Calculated properties

SG4 predicts that cubic YOH (space group F-43m) has an ε∞ (isotropic average) of 4.909, a zero-frequency electronic refractive index (directional average) of 2.216 and a refractive index difference ne − no of 0.000.

SOGGA predicts that TiZrZn2 (space group Fm-3m) has an intraband plasma frequency ωp (isotropic average) of 1.564 eV, a product of resistivity and electron mean free path, averaged over directions of 68.35 10⁻¹⁶ Ω m², a Hill-averaged Poisson ratio of 0.313, a polycrystalline P-wave velocity of 5.343 km/s, a transverse elastic wave velocity in the polycrystal of 2.788 km/s and a ΘD (elastic) of 366.1 K.

HSE06 gives Rb4HCl2Br (space group P2/m) (+1% uniaxial strain along [100]) a lattice parameter a of 8.213 Å, a lattice constant b of 4.689 Å, a c lattice constant of 8.125 Å, a density of 2.779 g/cm^3, an avg. NN distance rNN of 3.294 Å and a d_min(Cl–first shell) of 3.274 Å.

PBEsol gives triclinic AlPSSe₃ (space group P1) an E_form of -0.4 eV per atom.

PBEsol gives tetragonal Au₂NiGa intermetallic (space group P4/mmm) a density of 14.74 g/cm^3, an avg. NN distance rNN of 2.710 Å, a lattice parameter a of 4.028 Å, a c lattice constant of 3.627 Å and an avg. NN distance at the Au site (8 neighbors) of 2.710 Å.

HSE06 predicts that tetragonal hafnium platinum oxide HfPtO₄ (space group I4₁md) (remark: without LO-TO splitting) has an ω_max(Γ) of 799 cm⁻¹.

r2SCAN+D3(BJ)-ATM predicts that double perovskite Ba2ScTaO6 (space group Fm-3m) has an E_form of -3.5 eV per atom.

r2SCAN gives monoclinic magnesium zirconium sulfide Mg₂ZrS₄ (space group C2/m) an E_form of -1.7 eV per atom.

PET-OMat-S (machine-learned potential) gives tetragonal Al₅Ni intermetallic (space group P4/mmm) a minimum optical phonon frequency ω_min at the Γ point (imaginary modes negative) of 51.82 cm⁻¹.

r2SCAN gives ZnLa2N2 (space group I4/mmm) an E_form of -1.1 eV per atom.

WC gives CaCuF6 (space group R-3) (+1.6% biaxial strain in the (0001) plane) (remark: doubtful: the average over energy may be far from the value at the Fermi level itself, and can even change the other way) a DOS within ~0.2 eV of EF of 0.661 states/eV per atom.

HSE06 gives rock-salt hafnium mononitride (space group Fm-3m) (-1% biaxial strain in the (111) plane) a calculated band gap of 0.0 eV. As measured, unstrained HfN (Fm-3m) has a band gap of 0 eV (a metal, no gap).